Simulation summary

rev-vdW-DF2//r2SCAN+rVV10 gives SnCl4 adsorption on Si(100)-2×1 with a single H on each atom of every dimer (coverage 0.85 per nm², intact) (remark: not checked against measurements; at best metastable, as a reacted form is lower in r2SCAN+rVV10) an electronic adsorption energy ΔE_ads, exothermic negative of -0.36 eV.
rev-vdW-DF2//r2SCAN+rVV10 gives acetone adsorbed on amorphous HfO2 with 6.7 OH per nm² (coverage 0.84 per nm², intact) (remark: not checked against measurements; one small patch, and a learned potential made the glass; a bond of the surface opens) an electronic adsorption energy ΔE_ads, exothermic negative of -0.92 eV.
optB88-vdW//rev-vdW-DF2 predicts that adsorbed O2 on Ru(0001) with preadsorbed O at 11.8 atoms/nm² (1.02 nm² cell) (remark: the same calculation in rev-vdW-DF2 missed its lab check on clean surfaces) has an adsorbate binding energy (negative = attractive) of -1.07 eV.
optB88-vdW//rev-vdW-DF2 predicts that MoO2(acac)2 adsorbed on Mo(110) (acac: acetylacetonate) (remark: the same calculation in rev-vdW-DF2 missed its lab check; some starts fell apart, so it may be short-lived) has an adsorbate binding energy (negative = attractive) of -5.95 eV and a ΔEf [Mo(s), CH4(g), H2O(g), H2(g) reference] of 3.68 eV.
optB88-vdW//rev-vdW-DF2 gives Ir(EtCp)(chd) adsorbed on Ir(111) (chd: 1,3-cyclohexadiene) (remark: the same calculation in rev-vdW-DF2 missed its lab check) an adsorbate binding energy (negative = attractive) of -1.39 eV and an E_form (ref. Ir(s), CH4(g), H2(g)) of 12.80 eV.
HSE06-D3//r2SCAN+rVV10 gives CH4 adsorbed on dried amorphous SiO2, with strained, exposed Si and 1.4 free OH per nm² (coverage 0.69 per nm², intact) (remark: the same calculation in r2SCAN+rVV10 missed its lab check; one small patch, and a learned potential made the glass; the surface is metastable, as it has a lower form) an electronic adsorption energy ΔE_ads, exothermic negative of -0.28 eV.
r2SCAN+rVV10//rev-vdW-DF2 predicts that CH3Cl adsorbed on Si-terminated ZrSi2(021) (axes c < a < b) (remark: the same calculation in rev-vdW-DF2 missed its lab check) has an adsorbate binding energy (negative = attractive) of -0.48 eV and a formation energy referenced to gas-phase CH4, HCl and H2 of 0.46 eV.
ωB97M-V//r2SCAN+rVV10 gives Pt(MeCp)Me3 adsorbed on β-Si3N4(0001) with 6.0 NH2 and 6.0 NH per nm² (coverage 0.67 per nm², intact) (remark: not checked against measurements) an electronic adsorption energy ΔE_ads, exothermic negative of -0.69 eV.
RPBE-D3//r2SCAN+rVV10 gives atomic S adsorbed on bare α-Al2O3(0001) (coverage 0.73 per nm²) (remark: not checked against measurements) an electronic adsorption energy ΔE_ads, exothermic negative of -1.88 eV.
vdW-DF2 gives SiF2 on NH-terminated TiN(111), with 1 ML NH in the next-layer N sites (coverage 1.08 per nm², intact) (remark: not checked against measurements; an idealized termination) an electronic adsorption energy ΔE_ads, exothermic negative of -1.37 eV.
RPBE-D3//r2SCAN+rVV10 gives Mo(CO)6 adsorbed on hydroxylated hexagonal La2O3(0001) with 10.0 OH per nm² (coverage 0.83 per nm², intact) (remark: not checked against measurements; one of several forms of this termination; the surface is metastable, as it has a lower form; a bond of the surface opens) an electronic adsorption energy ΔE_ads, exothermic negative of -1.04 eV.
r2SCAN+rVV10 gives acetylacetone (enol) adsorbed on bare cubic TaN(100), distorted (coverage 0.65 per nm², intact) (remark: this method missed its lab check; the thin slab distorts; the surface is metastable, as it has a lower form; at best metastable, as a reacted form is lower in r2SCAN+rVV10) an electronic adsorption energy ΔE_ads, exothermic negative of -3.41 eV.